Crystal  Case  Functional  Result
one molecule of CO on a suspended single-layer h-BN nanosheet with a V$_{6}$ pore (one hexagon removed) whose 6 edge atoms are each decorated with one H  translocation transition state  r2SCAN+rVV10  distance of its centre of mass from the sheet's mid-plane 0.13 Å; lateral distance of its centre of mass from the defect's centre 0.12 Å; acute angle between the line from the molecule's O to its C and the sheet's normal 28 degrees; Bader charge of the molecule -0.04 e; shortest distance from the molecule's O to the sheet's H 2.08 Å; shortest distance from the molecule's C to the sheet's H 2.25 Å
one N2 molecule on free-standing graphene with a divacancy whose 4 rim atoms are replaced by O  in its physisorption well  r2SCAN+rVV10  distance of its centre of mass from the sheet's mid-plane 2.72 Å; lateral distance of its centre of mass from the defect's centre 0.04 Å; acute angle between the molecule's axis and the sheet's normal 90 degrees; Bader charge of the molecule 0.00 e; shortest distance from the molecule's N to the sheet's O 3.06 Å; shortest distance from the molecule's N to the sheet's C 3.39 Å